Calculated properties

cubic Cs₃AlF₆ by DFT-PBEsol → calculated band gap 6.49 eV
GeC in P3m1, -4.5% biaxial strain in the (0001) plane, other dimensions held by PBEsol0 → calculated band gap 3.37 eV
hexagonal LiAuTe in P6₃/mmc by PBE+D3(BJ) (remark: doubtful: it relaxed to a cell whose proportions differ from the given one's by over 8%) → calculated band gap 0.00 eV
monoclinic CaYScTe₂Se₂ in P2/m by hybrid DFT (HSE06) → calculated band gap 1.32 eV
Bi2YScO6 in P3m1 by DFT-PBE → calculated band gap 1.94 eV
trigonal ordered Sn₀.₂₅Ge₀.₃₇₅Si₀.₃₇₅ in P3m1 by DFT-PBEsol → calculated band gap 0.00 eV
monoclinic Si₃CO₈ in C2, under biaxial strain of +0.75% in the (001) plane by GLLB-SC → calculated band gap 9.84 eV
monoclinic GeSi₂N₄ in P2₁/m, under biaxial strain of +1% in the (001) plane by HSE06@PBE → calculated band gap 4.84 eV
α-HgI2 in P42/nmc, +2.4% biaxial strain in the (001) plane, other dimensions held by PBEsol0 → calculated band gap 2.56 eV [experimental value: unstrained HgI2 (tetragonal (red), P42/nmc): band gap = 2.1 eV (single crystal)]
monoclinic ordered Ga₀.₆Al₀.₄P₀.₄Sb₀.₆ in Cm, same cell size and shape as Ga₃Al₂As₂Sb₃ by DFT (r2SCAN) → calculated band gap 0.57 eV
trigonal LiPdGaF₆ in P-31c, under biaxial strain of -1% in the (0001) plane by DFT (r2SCAN) → calculated band gap 0.00 eV
cubic Li₂Bi in Fd-3m, same cell size and shape as Au₂Bi by DFT-PBE → calculated band gap 0.00 eV